Calculated properties

Task: estimate the DFT-r2SCAN result for Ag_Zn in cubic MgSe8Zn7 (space group F-43m) (ordered compound, not a random alloy, Wyckoff site 4b, 4 × Se at d_avg = 2.47 Å).
Answer: r_min(Ag–Se), charge state q = 0 2.59 Å, displacement of Ag from the lattice site in charge state 0 0.02 Å, r_min(Ag–Se), charge state q = -1 2.60 Å and displacement of Ag from the lattice site in charge state -1 0.04 Å

Q: What does r2SCAN+rVV10 give for Gd-doped polar orthorhombic Hf0.5Zr0.5O2 (Pca2₁) with Gd on 12.5% of cation sites and charge-compensating vacancies on 3.12% of O sites ((001)-oriented film at +2% epitaxial strain, biaxial, one Hf14Zr14Gd4O62 special quasirandom structure, uniform switching through the t-phase) (remark: not checked against measurements; the tetragonal structure is distorted; the reversed state isn't stable)?
A: The kinetic barrier to reach the tetragonal polymorph is 22.1 meV per formula unit.

Q: What does rev-vdW-DF2 on r2SCAN+rVV10 geometries give for the reaction S-S + CH3OH → S-OCH3 + H-S of one molecule with one S-S bond in non-crystalline GeS2 (single S–S bond (2.06 Å) chosen for a low TS energy, attacked S with 1 S and 1 Ge neighbours, leaving S with 1 S and 1 Ge neighbours at an angle of 100° to the bond) (remark: not checked against measurements; a learned potential made the glass)?
A: The ΔE(free molecule + empty glass → pre-reaction complex) is -0.61 eV.

Task: estimate the DFT-r2SCAN result for Ir_i in amorphous La2Si2O7 (+1 charge state, average over supercells) (remark: not checked against measurements; a learned potential made the glass; a lower path may be missing).
Answer: diffusion barrier for 10 Å of travel starting at the global-minimum site 2.82 eV

Q: What does r2SCAN molecular dynamics give for one impact of a neutral 25 eV Ar atom on isolated h-BN monolayer (incident along the normal, aimed at a point 0.1 Å from the middle of the widest gap between the top atoms, on a line that passes 1.35 Å from N at the top and 1.38 Å from B at the top, slab at 0 K) (remark: not checked against measurements; one trajectory, not a mean)?
A: The KE of reflected Ar is 1.33 eV, the kinetic energy of reflected argon normalised to its impact energy (E/E0) is 5.3 %, the exit angle of the scattered Ar from the surface normal is 6 deg and the angular deflection of the scattered argon from its initial direction is 174 deg.

Task: estimate the PBEsol ΔSCF on r2SCAN+rVV10 geometries result for a surface Si atom (bonded to 3 Si, and to C of the adsorbate; 2.0 Å below the adsorbate-free surface's top heavy atom) beside reacted InMe3 (split into C2H6BrIn (with Br from the slab, with no bond to the surface) and CH3 (on Si)) on Si(100)-(2×1) with two Br atoms per dimer, one at each end (surface concentration Γ = 0.85 nm⁻²) (remark: its lab check passed, but had no case like this; other products may be lower).
Answer: EB(Si 2p3/2) (adsorbate-free surface E_vac = 0, calibrated to one experimental line) 104.79 eV and Si 2p3/2 CLS relative to the substrate component 0.04 eV

Q: What does a mean-field microkinetic model on rev-vdW-DF2 (worse than guessing on published processes) give for thermal ALD of W on W(110) from W(CO)6, then N2O (doses: 10 Pa for 2 s then 100 Pa for 10 s, with 5 s purges) (remark: this model missed its lab check; the model has no sink for the precursor's carbon, so any that stays limits growth; saturation is unsure, as dense layers rebuild the surface; no growth of W, with solid W17O47 favoured; that may be false, as this functional puts deposition too far uphill)?
A: The net growth per cycle (GPC) of W at 100 °C is 0.11 atoms/nm².

Q: What does DFT-r2SCAN give for vacancy-mediated migration of K in orthorhombic rhodium monosilicide (RhSi) (space group Pnma) (Si sublattice, paired with V_Si, lattice parameters b < a < c, rich limits at the elemental references or the onset of spontaneous vacancy formation, other compounds not considered) (remark: this method missed its lab check; diffusion in real samples may be far faster)?
A: The activation energy of diffusion with equilibrium vacancies, Rh-rich is 2.00 eV and the activation energy of diffusion with equilibrium vacancies, Si-rich is 3.69 eV.